DFT results

r2SCAN predicts that Sr2Al2Ge2Te in R-3m has a volume of 27 Å³ per atom.

r2SCAN+rVV10 predicts that the orthorhombic Be₂ZnSeS₂ (0 1 0) surface in No. 36 has a surface energy of 0.7 J/m².

r2SCAN predicts that Ca5Au2Tl4 in Pbam has a volume of 27 Å³ per atom.

r2SCAN predicts that Sn2Ta2O7 in Fd-3m has a net magnetic moment of 0.0 μB per atom.

HSE06 gives monoclinic lithium manganese oxide Li₁₅MnO₈ in No. 6 a theoretical least direct gap of 2.72 eV.

PBEsol predicts that orthorhombic lutetium beryllium aluminum oxide LuBeAlO₄ in No. 62 has a volume of 10 Å³ per atom.

r2SCAN+rVV10 predicts that monoclinic rubidium calcium hafnium oxide Rb₂CaHfO₄ in No. 13 has a volume of 16 Å³ per atom.

r2SCAN gives tetragonal zinc beryllium oxide ZnBeO₂ in No. 122 a volume of 9 Å³ per atom.

r2SCAN+rVV10 predicts that rhombohedral cesium yttrium oxide CsYO₂ in No. 166 has a density of 5.77 g/cm³, an energy above competing phases of -57 meV/atom and a cohesive energy of 5.67 eV/atom.

r2SCAN predicts that NaSr15Ir8Ta8O48 in P1 has a formation energy of -2.6 eV per atom.

the study of a defect (r2SCAN, along one configuration coordinate) gives P_S in monoclinic cadmium gallium sulfide CdGa₄S₇ in No. 5 a room-temperature width of the acceptor's emission band of 0.43 eV and a defect's Huang-Rhys factor of 24.2.

r2SCAN+rVV10 predicts that rhombohedral tantalum sulfide Ta₁₃S₂₇ in No. 146 has a formation energy of -1.1 eV per atom.

HSE06 predicts that orthorhombic barium palladium oxide Ba₂PdO₃ in No. 71 has a theoretical least direct gap of 2.18 eV, a theoretical band gap with spin-orbit coupling of 1.72 eV, a density of 6.83 g/cm³ and an energy above competing phases of -40 meV/atom.

HSE06 gives rhombohedral AlGeTe in No. 166 a theoretical band gap of 1.3 eV.

In the lab, SiC (cubic, F-43m) shows a smallest direct gap of 6.0 eV (300 K). HSE06 gives trigonal SiC in No. 164 a theoretical least direct gap of 2.69 eV.

HSE06 (on a learned potential's structures, which DFT didn't relax again where its forces were small, with any size correction from that potential's own relaxations, and in HSE06's lattice) predicts that monoclinic lanthanum cobalt manganese oxide La₂CoMnO₆ in No. 14 (ion: Cu, by: interstitial, directions: 1) has a migration barrier for interstitial Cu along the easiest path, by HSE06 of 0.65 eV.

r2SCAN predicts that orthorhombic manganese rhodium telluride Mn₄Rh₃Te₄ in No. 25 (remark: the magnetic order is undecided) has a largest atomic moment of 4.20 μB, a magnetisation of 0.45 T, a size of the spin polarisation at Fermi level of 4 % and a lead of parallel spins over the best other order of -106 meV per magnetic atom.

r2SCAN+rVV10 predicts that orthorhombic beryllium selenide Be₁₅Se₁₇ in No. 35 has a volume of 18 Å³ per atom.

HSE06 predicts that triclinic ordered Ga₀.₂Al₀.₈As₀.₅P₀.₅ in No. 1 has a volume of 22 Å³ per atom.

a search for surface states (r2SCAN+rVV10) gives tetragonal Mg₁₂Sb₃AsN₄ in No. 123 (remark: may differ on a face or cut of like energy) a theoretical part of the gap that surface states fill of 0.35 eV, a theoretical reach of filled surface states into the gap of 0.14 eV and a theoretical reach of empty surface states into the gap of 0.20 eV.

r2SCAN predicts that tetragonal scandium titanium silicide Sc₂Ti₃Si₄ in No. 92 has a theoretical band gap of 0.0 eV.

r2SCAN+rVV10 predicts that the (210) surface of MnSn3O8 in P2/c has a surface energy of 1.7 J/m².

r2SCAN gives monoclinic silver vanadium fluoride AgVF₆ in No. 11 (nonmagnetic calculation) a volume of 14 Å³ per atom.

a search for surface states (r2SCAN+rVV10) predicts that monoclinic magnesium zinc beryllium telluride MgZn₂Be₃Te₆ in No. 5 (remark: may differ on a face or cut of like energy) has a theoretical reach of empty surface states into the gap of 0.23 eV, a theoretical reach of filled surface states into the gap of 0.00 eV and a theoretical part of the gap that surface states fill of 0.23 eV.